Simulation summary

formula; symmetry; case; functional; result
Ti3AlN; Pm-3m; +3% uniaxial strain along [110]; GGA-PBE; "mass density 4.328 g/cc; average nearest-neighbor distance 2.227 Å; distance from aluminum to the closest atom in its first coordination shell 2.892 Å; first-shell Al bond distance (max.) 3.006 Å; average transverse strain -1.129 %"
CsPt2Se3; R-3m; at 2 GPa; rSCAN; calculated lowest direct bandgap 1.111 eV